DFT results

Within SevenNet-l3i5 (machine-learned potential), anti-CdI2-type Ti2O [P-3m1] (+2% uniaxial strain along [1-100]) is found to have a lowest optical phonon at the zone centre (negative if imaginary) of 181.9 cm⁻¹.
AlTe [Fm-3m] (on the lattice of GaTe) was studied in rVV10, where its density of states within about 0.2 eV of the Fermi level equals 0.492 states/eV per atom and its mean Fermi velocity equals 9.010 10⁵ m/s.
Within HSE06, chalcopyrite ZnSiN2 (biaxial ε_∥ = +2%, (110) plane) is found to have a lowest optical phonon at the zone centre (negative if imaginary) of 178.5 cm⁻¹.
Within PBEsol on HSE06 bands + spin-orbit coupling, ScGaN2 [Pmc21] is found to have an electron mobility at 300 K (mean over directions) of 305.3 cm²/(V s).
Cs3NaAu4 intermetallic [Pm-3m] was studied in PBEsol, where its elastic constant C44 equals 1.60 GPa, its Poisson's ratio (Hill average) equals 0.330, its longitudinal speed of sound in a polycrystal equals 1.680 km/s, its transverse speed of sound in a polycrystal equals 0.845 km/s and its elastic Debye temperature equals 81.70 K.
InGeBiS [P3m1] was studied in r²SCAN+D3(BJ), where its hole mass (harmonic mean over directions) equals 0.301 m_e.
Within PBEsol, Ba2SeTe [P4/mmm] is found to have a volume of 38.6 Å³ per atom.
Within r2SCAN, LuScO4 [Cm] is found to have a formation energy of -3.20 eV per atom.